Computed values

Compound; System; Theory; E_vac − E_CBM [eV]
Br2Cd; 2D form, ΔL/L0 = +2% along the in-plane direction orthogonal to a shortest lattice vector, other dimensions clamped; PBEsol; 3.92
BiIO; 2D form, +2.25% in-plane biaxial strain; rSCAN; 5.13